First-principles data

Crystal, Symmetry, Method, Result
C12H17Cl3N2Pd, P-1, r2SCAN+SOC, SOC-induced valence-band spin splitting 0.00 meV; k-linear spin-splitting coefficient of the valence band 0.00 eV Å; conduction-electron spin splitting 0.00 meV; spin-splitting coefficient α for conduction electrons 0.00 eV Å
Br3Cl3CsNb, R3m, r2SCAN+SOC, SOC-induced valence-band spin splitting 0.00 meV; conduction-electron spin splitting 0.00 meV